DFT results

tetragonal Li₂TlAsS₄ in I4̄2m, #121, (100) surface, 6.6 Å thick by r2SCAN → computed smallest direct gap 2.339 eV
ScZrIn in I4mm, (100) surface, 8.2 Å film by HSE06 → work function 3.04 eV
rhombohedral SrCuBi in R3m, #160, (112̄0) surface, 6.9 Å thick by r²SCAN+SOC → computed smallest direct gap 0.227 eV
monoclinic ZrVSe₄ in P2/m, #10, 2D slab, 1L by rVV10+SOC → work function 5.56 eV
hexagonal Nb₃S₄ in P6₃/m, #176, antimony at the niobium position (Sb_Nb), site fraction 1/12 by LDA (remark: doubtful: it includes the strain energy of another functional's geometry) → substitution energy 4.39 eV
rhombohedral La₂Al₂Se in R3̄m, #166, (101̄1) surface, 14.9 Å thick by r2SCAN → work function 2.67 eV
Sr2CoGe2O7 in P-421m, neutral O vacancy (next to 1 Co and 1 Ge), 48-atom cell by HSE06 → mean outward shift of the defect site's first shell of neighbours -0.229 Å, largest shift of a host atom 0.357 Å
trigonal Zn₆Se₅Te in P31m, #157, (101̄0) surface, 12.1 Å thick by HSE06 → computed smallest direct gap 2.796 eV
LiCa2AgCl6 in R3, neutral Ag interstitial, 30-atom cell by PBEsol → computed widest gap near the Fermi level 2.458 eV, computed gap between filled and empty levels 0.000 eV
rhombohedral PdSnF₆ in R3̄, #148, vanadium at the tin position, site fraction 1/4 by PBEsol → density of states within about 0.4 eV of the Fermi level 0.142 states/eV per atom, spin polarisation near the Fermi level -67.68 %, largest spin moment on one atom 1.410 μB
triclinic Ta₃S₅ in P1, #1, arsenic at the sulfur position (As_S) (site 7 of 10), site fraction 1/20 by LDA → computed gap between filled and empty levels 0.000 eV
tetragonal ordered Cd₀.₅Zn₀.₅I₂ in P4̄m2, #115, neutral vacant iodine site (Vac_I) (next to 2 Zn), 24-atom supercell, elemental reference states by rVV10 → formation energy 3.15 eV
Ni3Sn-type Ti₃In, palladium at the indium position (Pd_In), site fraction 1/6 by PET-OMAD-S (machine-learned potential) → substitution energy 0.15 eV
RhPt2Pd8 in C2/m by HSE06 (remark: doubtful: it includes the strain energy of another functional's geometry) → formation energy 0.02 eV per atom
scheelite-type lithium scandium tetrafluoride, (001) surface, 10.0 Å thick by HSE06 → mean distance to the nearest neighbour 1.918 Å, distance between the film's outermost nuclei 9.426 Å, shortest distance between two atoms 1.872 Å
monoclinic MgV₂Cl₆ in C2/m, #12, 2D slab, 2-layer-thick film by rVV10 (remark: not the ground state) → electron affinity 3.46 eV